Computed values

BeTe (F-43m), (110) surface, 11.9 Å film; HSE06; calculated smallest direct gap 2.906 eV; vs measured: bulk BeTe (zinc blende, F-43m): smallest direct gap = 4.1 eV (300 K, optical reflection)
orthorhombic MgSiN2(010) slab, slab thickness = 12.9 Å; AM05; ionization energy 5.31 eV
ordered In0.625Al0.375Te (#5); PET-OMat-S (machine-learned potential); shear modulus (Hill average) 12.52 GPa; Young's modulus (Hill average) 30.99 GPa; highest zone-centre vibration of the computed cell 297.3 cm⁻¹; Poisson's ratio (Hill average) 0.237; longitudinal speed of sound in a polycrystal 2.601 km/s; transverse speed of sound in a polycrystal 1.526 km/s
AlGaNAs (#156), neutral V_As center (next to 3 Al and 1 Ga), 32-atom simulation cell, with respect to the elemental phases; GGA-PBEsol (remark: doubtful: it includes the strain energy of another functional's geometry); formation energy 1.26 eV